{"formula": "Rh7Au", "sg": "Fm-3m", "xc": "HSE06", "electronic density of states near the Fermi level (within about 0.2 eV) [states/eV per atom]": 1.077, "G_Hill [GPa]": 122.3, "Young's modulus (Voigt–Reuss–Hill average) [GPa]": 318.3, "elastic stiffness coefficient c11 [GPa]": 400.8, "elastic stiffness coefficient c12 [GPa]": 199.3, "elastic stiffness coefficient c44 [GPa]": 139.3}
{"formula": "Co2NiCuAl4", "sg": "Pmm2", "xc": "PBEsol", "B_0 [GPa]": 172}
{"formula": "VMoIr10", "sg": "Imm2", "xc": "optB88-vdW", "remark": "doubtful: it includes the strain energy of another functional's geometry", "formation energy from the elements [eV atom⁻¹]": -0.24}
{"formula": "W2Mo2S5Te3", "sg": "P3m1", "case": "-0.8% uniaxial strain along [11-20]", "xc": "PET-OMat-S+D3(BJ) (machine-learned potential)", "strain energy [meV atom⁻¹]": 0.674, "axial stress under uniaxial loading (tensile positive) [GPa]": -1.407}
{"formula": "La2GaTe", "sg": "P4/mmm", "xc": "PET-MAD-S 1.6 (machine-learned potential)", "formation energy from the elements [eV atom⁻¹]": -1.17}
{"formula": "Ti6Cr5Al", "sg": "Immm", "xc": "SevenNet-0 (machine-learned potential)", "minimum optical phonon frequency ω_min at the Γ point (imaginary modes negative) [cm^-1]": 101.3}
{"formula": "beta-chromium heminitride", "case": "at 4 GPa", "xc": "PBEsol", "electronic density of states near the Fermi level (within about 0.2 eV) [states/eV per atom]": 1.016}
{"formula": "LaAgO", "sg": "P4/nmm", "xc": "WC", "cell volume per atom [Å³/atom]": 20.5}
{"formula": "Zn3Ge", "sg": "P6_3/mmc", "xc": "AM05", "electronic density of states near the Fermi level (within about 0.2 eV) [states/eV per atom]": 0.310}
{"formula": "dithiobiurea", "sg": "P2_1/c", "xc": "rVV10", "harmonic mean of the directional hole effective masses [m0]": 2.385}
{"formula": "PbCd3SeTe3", "sg": "R3m", "xc": "PET-OMAD-S (machine-learned potential)", "elastic stiffness coefficient c44 [GPa]": 1.97, "Poisson's ratio (Voigt–Reuss–Hill average)": 0.442, "polycrystalline P-wave velocity [km s⁻¹]": 2.748, "transverse sound velocity v_t of the polycrystalline aggregate [km s⁻¹]": 0.889, "Debye temperature Θ_D from the average sound velocity [K]": 91.77}
{"formula": "W6PtNi", "sg": "P4/mmm", "xc": "mTASK", "electronic density of states near the Fermi level (within about 0.2 eV) [states/eV per atom]": 0.669}
{"formula": "La2Lu2Ge2O", "sg": "I4/mmm", "xc": "mBEEF", "remark": "doubtful: it includes the strain energy of another functional's geometry", "formation energy from the elements [eV atom⁻¹]": -1.48}
{"formula": "ordered Sn0.25Ge0.75O2", "sg": "C2/m", "xc": "LDA", "average electron effective mass [m0]": 0.23}
{"formula": "PbBiTe3", "sg": "P-31m", "xc": "MACE-MPA-0+D3(BJ) (machine-learned potential)", "remark": "doubtful: it relaxed to a cell whose proportions differ from the given one's by over 8%", "minimum optical phonon frequency ω_min at the Γ point (imaginary modes negative) [cm^-1]": -30.30}
{"formula": "Pd5Cu", "sg": "P4/mmm", "xc": "EAM (force field)", "cell volume per atom [Å³/atom]": 14.3}
{"formula": "K5PtCuO2", "sg": "P4/mmm", "case": "on the lattice of K5PtAuO2", "xc": "HSE06", "calculated bandgap [eV]": 0.80}
{"formula": "C18H12", "sg": "C2/c", "case": "at 1 GPa", "xc": "LDA", "harmonic mean of the directional hole effective masses [m0]": 1.786}
{"formula": "CaFeOSe", "sg": "P2_1", "xc": "PBEsol", "net spin moment [μB per atom]": 0.00}
{"formula": "BiZnSbO", "sg": "P4/nmm", "xc": "PBEsol", "cell volume per atom [Å³/atom]": 20.0}
{"formula": "CuRhAl4", "sg": "Cmmm", "xc": "PBEsol", "formation energy from the elements [eV atom⁻¹]": -0.45}
{"formula": "Zr3GeO8", "sg": "I-42m", "case": "-0.8% uniaxial strain along [001]", "xc": "HSE06", "cell length a [Å]": 5.011, "c-axis lattice parameter [Å]": 10.37, "mass density [g/cm³]": 6.048, "mean NN distance [Å]": 1.939, "shortest bond length from Zr to its first coordination sphere [Å]": 2.043, "longest Zr–X distance (X = first-shell neighbor) [Å]": 2.237, "expt.": "unstrained Zr3GeO8 (I-42m): a = 5.005, c = 10.55 Å (neutron diffraction)"}
{"formula": "C3H3BrN2S3", "sg": "P21/m", "case": "-1% biaxial strain in the (001) plane", "xc": "r²SCAN+D3(BJ)", "harmonic mean of the directional hole effective masses [m0]": 2.494}
{"formula": "Pb3CdSSe3", "sg": "Imm2", "case": "+1% uniaxial strain along [100]", "xc": "mTASK", "harmonic mean of the directional hole effective masses [m0]": 0.261}
{"formula": "W2Co3Cu", "sg": "R-3m", "case": "on the lattice of Nb2Co3Cu", "xc": "PBEsol", "elastic stiffness coefficient c13 [GPa]": 138.2, "elastic stiffness coefficient c33 [GPa]": 369.3, "elastic stiffness coefficient c44 [GPa]": 107.5, "highest spin magnetic moment among all atomic sites [μB]": 0.512, "Poisson's ratio (Voigt–Reuss–Hill average)": 0.280, "polycrystalline P-wave velocity [km s⁻¹]": 5.291}
{"formula": "Ca2Pt2In", "sg": "C2/c", "case": "+0.5% biaxial strain in the (100) plane", "xc": "SevenNet-0 (machine-learned potential)", "strain energy [meV atom⁻¹]": 0.221, "mean in-plane stress (negative in compression) [GPa]": 0.289}
{"formula": "TlSbF6", "sg": "R-3", "xc": "MS1", "harmonic mean of the directional hole effective masses [m0]": 3.193, "relative energy E_rel (reference: R-3m structure) [meV atom⁻¹]": -1.22}
{"formula": "Al2Ti2O7", "sg": "C2/c", "xc": "SevenNet-l3i5 (machine-learned potential)", "remark": "doubtful: it relaxed to a cell whose proportions differ from the given one's by over 8%", "minimum optical phonon frequency ω_min at the Γ point (imaginary modes negative) [cm^-1]": 63.29}
{"formula": "LuHI2", "sg": "P6_3/mmc", "case": "-0.8% uniaxial strain along [11-20]", "xc": "HSE06+D3", "remark": "doubtful: the cell may not be fully relaxed", "cell volume per atom [Å³/atom]": 26.1}
{"formula": "Cu5Hg2Al", "sg": "I4/mmm", "xc": "MACE-MPA-0 (machine-learned potential)", "formation energy from the elements [eV atom⁻¹]": 0.04}
{"formula": "Y5S6", "sg": "C2/m", "xc": "PET-OMat-S (machine-learned potential)", "cell volume per atom [Å³/atom]": 22.9}
{"formula": "AlB2N2As", "sg": "Fmm2", "xc": "LAK", "calculated bandgap [eV]": 1.50}